Calculated properties

gas-phase reaction GeH3Ph → GeH3 + Ph | a collision-limit estimate on CCSD(T)//PBE0-D3(BJ) (remark: not checked against measurements) | upper limit of log10 k∞ (k∞ in s⁻¹) at 200 °C: -22.5 | upper limit of log10 k∞ (k∞ in s⁻¹) at 300 °C: -15.4 | upper limit of log10 k∞ (k∞ in s⁻¹) at 400 °C: -10.5
gas-phase reaction [Li(OiPr)]2 → 2 Li(OiPr) | a collision-limit estimate on PBE0-D3(BJ) (remark: not checked against measurements) | upper limit of log10 k∞ (k∞ in s⁻¹) at 200 °C: -7.9 | upper limit of log10 k∞ (k∞ in s⁻¹) at 300 °C: -3.1 | upper limit of log10 k∞ (k∞ in s⁻¹) at 400 °C: 0.2
gas-phase reaction Ca(MeCp)2 → Ca(MeCp) + MeCp | a collision-limit estimate on ωB97M(2)//PBE0-D3(BJ) (remark: not checked against measurements) | upper limit of log10 k∞ (k∞ in s⁻¹) at 200 °C: -21.3 | upper limit of log10 k∞ (k∞ in s⁻¹) at 300 °C: -14.1 | upper limit of log10 k∞ (k∞ in s⁻¹) at 400 °C: -9.0
gas-phase reaction Hf(SiH3)(OMe)3 → Hf(OMe)3 + SiH3 | a collision-limit estimate on r²SCAN-D4//PBE0-D3(BJ) (remark: not checked against measurements) | upper limit of log10 k∞ (k∞ in s⁻¹) at 200 °C: -9.1 | upper limit of log10 k∞ (k∞ in s⁻¹) at 300 °C: -4.1 | upper limit of log10 k∞ (k∞ in s⁻¹) at 400 °C: -0.6
gas-phase reaction [BCl2(NH2)]2 → 2 BCl2(NH2) | a collision-limit estimate on CCSD(T)//PBE0-D3(BJ) (remark: not checked against measurements) | upper limit of log10 k∞ (k∞ in s⁻¹) at 200 °C: 12.5
gas-phase reaction Ir(EtCp)(C2H4)2 → Ir(EtCp)(C2H4) + C2H4 | a collision-limit estimate on PBE0-D3(BJ) (remark: not checked against measurements) | upper limit of log10 k∞ (k∞ in s⁻¹) at 200 °C: -4.0 | upper limit of log10 k∞ (k∞ in s⁻¹) at 300 °C: 0.0 | upper limit of log10 k∞ (k∞ in s⁻¹) at 400 °C: 2.7
the gas-phase reaction TaCl3(OH)2 → TaCl2(OH)2 + Cl | a collision-limit estimate on CCSD(T)//PBE0-D3(BJ) (remark: not checked against measurements) | upper limit of log10 k∞ (k∞ in s⁻¹) at 200 °C: -25.6 | upper limit of log10 k∞ (k∞ in s⁻¹) at 300 °C: -18.1 | upper limit of log10 k∞ (k∞ in s⁻¹) at 400 °C: -12.9
gas-phase reaction HfI(NMe2)3 → HfI(NMe2)2 + NMe2 | a collision-limit estimate on ωB97M-V//PBE0-D3(BJ) (remark: not checked against measurements) | upper limit of log10 k∞ (k∞ in s⁻¹) at 200 °C: -24.4 | upper limit of log10 k∞ (k∞ in s⁻¹) at 300 °C: -16.6 | upper limit of log10 k∞ (k∞ in s⁻¹) at 400 °C: -11.0
gas-phase reaction Fe(C2Me2)(CO)4 → Fe(CO)4 + butyne, C2Me2: 2-butyne, butyne: 2-butyne | a collision-limit estimate on r²SCAN-D4//PBE0-D3(BJ) (remark: not checked against measurements; a ground state's spin is unsure) | upper limit of log10 k∞ (k∞ in s⁻¹) at 200 °C: 6.5 | upper limit of log10 k∞ (k∞ in s⁻¹) at 300 °C: 8.8 | upper limit of log10 k∞ (k∞ in s⁻¹) at 400 °C: 10.4
the gas-phase reaction GaH2(OMe) → GaH(OMe) + H | a collision-limit estimate on ωB97M-V//PBE0-D3(BJ) (remark: not checked against measurements) | upper limit of log10 k∞ (k∞ in s⁻¹) at 200 °C: -19.9 | upper limit of log10 k∞ (k∞ in s⁻¹) at 300 °C: -13.5 | upper limit of log10 k∞ (k∞ in s⁻¹) at 400 °C: -9.0
gas-phase reaction GeMe3(acac) → GeMe3 + acac, acac: acetylacetonato | a collision-limit estimate on PBE0-D3(BJ) (remark: not checked against measurements) | upper limit of log10 k∞ (k∞ in s⁻¹) at 200 °C: -14.4 | upper limit of log10 k∞ (k∞ in s⁻¹) at 300 °C: -8.4 | upper limit of log10 k∞ (k∞ in s⁻¹) at 400 °C: -4.1
gas-phase reaction Zr(NMe2)2(OH)2 → Zr(NMe2)(OH)2 + NMe2 | a collision-limit estimate on ωB97M-V//PBE0-D3(BJ) (remark: not checked against measurements) | upper limit of log10 k∞ (k∞ in s⁻¹) at 200 °C: -20.3 | upper limit of log10 k∞ (k∞ in s⁻¹) at 300 °C: -13.5 | upper limit of log10 k∞ (k∞ in s⁻¹) at 400 °C: -8.8
gas-phase reaction TeCl(OH) → TeCl + OH | a collision-limit estimate on r²SCAN-D4//PBE0-D3(BJ) (remark: not checked against measurements; spin-orbit coupling is treated only roughly) | upper limit of log10 k∞ (k∞ in s⁻¹) at 200 °C: -12.0 | upper limit of log10 k∞ (k∞ in s⁻¹) at 300 °C: -7.0 | upper limit of log10 k∞ (k∞ in s⁻¹) at 400 °C: -3.5
the gas-phase reaction CoCl2(CO) → CoCl2 + CO | a collision-limit estimate on ωB97M-V//PBE0-D3(BJ) (remark: not checked against measurements; a ground state's spin is unsure; at the collision or kT/h limit) | upper limit of log10 k∞ (k∞ in s⁻¹) at 300 °C: 13.1 | upper limit of log10 k∞ (k∞ in s⁻¹) at 400 °C: 13.1
the gas-phase reaction W(CO)5(CNMe) → W(CO)5 + CNMe, CNMe: methyl isocyanide | a collision-limit estimate on ωB97M-V//PBE0-D3(BJ) (remark: not checked against measurements) | upper limit of log10 k∞ (k∞ in s⁻¹) at 200 °C: -4.1 | upper limit of log10 k∞ (k∞ in s⁻¹) at 300 °C: -0.2 | upper limit of log10 k∞ (k∞ in s⁻¹) at 400 °C: 2.6
gas-phase reaction SeH(NEt2) → SeH + NEt2 | a collision-limit estimate on r²SCAN-D4//PBE0-D3(BJ) (remark: not checked against measurements) | upper limit of log10 k∞ (k∞ in s⁻¹) at 200 °C: -1.3 | upper limit of log10 k∞ (k∞ in s⁻¹) at 300 °C: 2.0 | upper limit of log10 k∞ (k∞ in s⁻¹) at 400 °C: 4.4
gas-phase reaction ZnMe(vinyl) → ZnMe + vinyl | a collision-limit estimate on CCSD(T)//PBE0-D3(BJ) (remark: not checked against measurements) | upper limit of log10 k∞ (k∞ in s⁻¹) at 200 °C: -20.7 | upper limit of log10 k∞ (k∞ in s⁻¹) at 300 °C: -13.9 | upper limit of log10 k∞ (k∞ in s⁻¹) at 400 °C: -9.1
gas-phase reaction SnH3(SH) → SnH3 + SH | a collision-limit estimate on ωB97M(2)//PBE0-D3(BJ) (remark: not checked against measurements) | upper limit of log10 k∞ (k∞ in s⁻¹) at 200 °C: -17.1 | upper limit of log10 k∞ (k∞ in s⁻¹) at 300 °C: -11.2 | upper limit of log10 k∞ (k∞ in s⁻¹) at 400 °C: -7.1
the gas-phase reaction SeF2 → SeF + F | a collision-limit estimate on r²SCAN-D4//PBE0-D3(BJ) (remark: not checked against measurements) | upper limit of log10 k∞ (k∞ in s⁻¹) at 200 °C: -22.3 | upper limit of log10 k∞ (k∞ in s⁻¹) at 300 °C: -15.6 | upper limit of log10 k∞ (k∞ in s⁻¹) at 400 °C: -10.8
gas-phase reaction SF2 → SF + F | a collision-limit estimate on ωB97M-V//PBE0-D3(BJ) (remark: not checked against measurements) | upper limit of log10 k∞ (k∞ in s⁻¹) at 200 °C: -25.2 | upper limit of log10 k∞ (k∞ in s⁻¹) at 300 °C: -17.9 | upper limit of log10 k∞ (k∞ in s⁻¹) at 400 °C: -12.8
gas-phase reaction YCp2(NEt2) → YCp2 + NEt2 | a collision-limit estimate on ωB97M(2)//PBE0-D3(BJ) (remark: not checked against measurements) | upper limit of log10 k∞ (k∞ in s⁻¹) at 200 °C: -18.2 | upper limit of log10 k∞ (k∞ in s⁻¹) at 300 °C: -11.5 | upper limit of log10 k∞ (k∞ in s⁻¹) at 400 °C: -6.8
gas-phase reaction MoCl5(NH2Me) → MoCl5 + MeNH2 | a collision-limit estimate on ωB97M-V//PBE0-D3(BJ) (remark: not checked against measurements) | upper limit of log10 k∞ (k∞ in s⁻¹) at 200 °C: 5.3 | upper limit of log10 k∞ (k∞ in s⁻¹) at 300 °C: 7.6 | upper limit of log10 k∞ (k∞ in s⁻¹) at 400 °C: 9.2
the gas-phase reaction NFCl2 → NFCl + Cl | a collision-limit estimate on ωB97M-V//PBE0-D3(BJ) (remark: not checked against measurements) | upper limit of log10 k∞ (k∞ in s⁻¹) at 200 °C: 0.4 | upper limit of log10 k∞ (k∞ in s⁻¹) at 300 °C: 3.3 | upper limit of log10 k∞ (k∞ in s⁻¹) at 400 °C: 5.3
gas-phase reaction RuCpCl(CO)2 → RuCp(CO)2 + Cl | a collision-limit estimate on r²SCAN-D4//PBE0-D3(BJ) (remark: not checked against measurements) | upper limit of log10 k∞ (k∞ in s⁻¹) at 200 °C: -18.6 | upper limit of log10 k∞ (k∞ in s⁻¹) at 300 °C: -12.3 | upper limit of log10 k∞ (k∞ in s⁻¹) at 400 °C: -8.0